Computed values

Calculations on ScIn2S4 [Imma] with r²SCAN yield a mean on site force constant (Sc) of 110 N/m, a mean on site force constant (In) of 104 N/m and a mean on site force constant (S) of 93 N/m.

With r²SCAN, we obtain for Ca2N2F [C2/c] a mean on site force constant (Ca) of 136 N/m, a mean on site force constant (N) of 278 N/m and a mean on site force constant (F) of 64 N/m.

Calculations on Ta₁₂O₂₉ [C2/m] with r²SCAN yield a mean on site force constant (Ta) of 529 N/m and a mean on site force constant (O) of 237 N/m.

With r²SCAN, we obtain for ordered Rb₀.₂₅Na₀.₇₅Li₃SiO₄ [I4/m] a mean on site force constant (Rb) of 59 N/m, a mean on site force constant (Na) of 47 N/m, a mean on site force constant (Li) of 85 N/m, a mean on site force constant (Si) of 751 N/m and a mean on site force constant (O) of 268 N/m.

With r²SCAN+U, we obtain for K2FeF4 [I4/mmm] a mean on site force constant (K) of 40 N/m, a mean on site force constant (Fe) of 215 N/m and a mean on site force constant (F) of 76 N/m.

With r²SCAN, we obtain for Mn3C [Pnma] a mean on site force constant (Mn) of 171 N/m and a mean on site force constant (C) of 144 N/m.

With r²SCAN, we obtain for Mg2VO3(PO4) [Cm] a mean on site force constant (Mg) of 140 N/m, a mean on site force constant (V) of 785 N/m, a mean on site force constant (P) of 984 N/m and a mean on site force constant (O) of 316 N/m.

Calculations on Pt₂LuSi₂ [P4/nmm] with r²SCAN yield a mean on site force constant (Lu) of 78 N/m, a mean on site force constant (Pt) of 179 N/m and a mean on site force constant (Si) of 172 N/m.

With r²SCAN, we obtain for MnZn₃Se₄ [P-43m] a mean on site force constant (Zn) of 94 N/m, a mean on site force constant (Mn) of 109 N/m and a mean on site force constant (Se) of 132 N/m.

Calculations on Ba4PdP2 [I-42d] with r²SCAN+rVV10 yield a mean on site force constant (Ba) of 55 N/m, a mean on site force constant (Pd) of 26 N/m and a mean on site force constant (P) of 61 N/m.

Calculations on Nb₂CoBaO₈ [P-1] with r²SCAN+U yield a mean on site force constant (Ba) of 69 N/m, a mean on site force constant (Co) of 530 N/m, a mean on site force constant (Nb) of 588 N/m and a mean on site force constant (O) of 228 N/m.

Calculations on Gd₂GeCl₂ [P-3m1] with r²SCAN+rVV10 yield a mean on site force constant (Gd) of 114 N/m, a mean on site force constant (Ge) of 124 N/m and a mean on site force constant (Cl) of 54 N/m.